We ran rev-vdW-DF2 with spin-orbit coupling on rhombohedrally stacked 8-layer WS2 with the layer sequence AbA BcB CaC AbA BcB CaC AbA BcB (stacking listed bottom to top, anions in uppercase) (remark: not checked against measurements) and found that its proportion of the conduction-band-edge state localised in layer 3 from the bottom is 21 %, its proportion of the conduction-band-edge state localised in layer 4 from the bottom is 7 %, its proportion of the conduction-band-edge state localised in layer 5 from the bottom is 2 %, its proportion of the conduction-band-edge state localised in layer 6 from the bottom is 0.00 %, its proportion of the conduction-band-edge state localised in layer 7 from the bottom is 0.00 % and its proportion of the conduction-band-edge state localised in layer 8 from the bottom is 0.00 %.
We ran HSE06 on r2SCAN+rVV10 geometries on rhombohedrally stacked 8-layer MoSe2 with the layer sequence AbA BcB CaC AbA BcB CaC AbA BcB (stacking listed bottom to top, anions in uppercase) (remark: not checked against measurements) and found that its proportion of the conduction-band-edge state localised in layer 3 from the bottom is 26 %, its proportion of the conduction-band-edge state localised in layer 4 from the bottom is 11 %, its proportion of the conduction-band-edge state localised in layer 5 from the bottom is 3 %, its proportion of the conduction-band-edge state localised in layer 6 from the bottom is 1 %, its proportion of the conduction-band-edge state localised in layer 7 from the bottom is 0.00 % and its proportion of the conduction-band-edge state localised in layer 8 from the bottom is 0.00 %.